First-principles data

At the TM level, Ni₇Si in Fm3̄m (remark: doubtful: it includes the strain energy of another functional's geometry) shows an E_f of -0.3 eV atom⁻¹.
According to HSE12, Sn₅Ge₆C in Pm has a volume per atom of 25 Å³/atom.
At the r2SCAN level, ScNiAl₂ in Cmcm (+2.4% uniaxial strain along [100]) shows a near-Fermi-level density of states (DOS, window half-width ≈ 0.2 eV) of 0.421 states/eV per atom, a strain energy per atom of 4.093 meV atom⁻¹ and an applied uniaxial stress (σ > 0 for tension) of 3.490 GPa.
At the r2SCAN level, In3GaAl2As6 in Cm shows an E_f of -0.5 eV atom⁻¹.
According to MACE-MPA-0 (machine-learned potential), Zr2Sn in P63/mmc has a bulk modulus B_0 of 121 GPa.
According to AM05, Lu3Zn4Si2 in P-62m has an E_f of -0.6 eV atom⁻¹.
According to r2SCAN+D3(BJ), Ga₄Al₂P₃As₃ in Pm (+3.6% uniaxial strain along [100], other dimensions held) has a computed minimum vertical band gap of 1.446 eV.
At the r2SCAN level, YLu₃Cu₄C₄ in Amm2 shows a D_calc of 8.430 g/cm3 and a mean nearest-neighbour distance of 2.062 Å.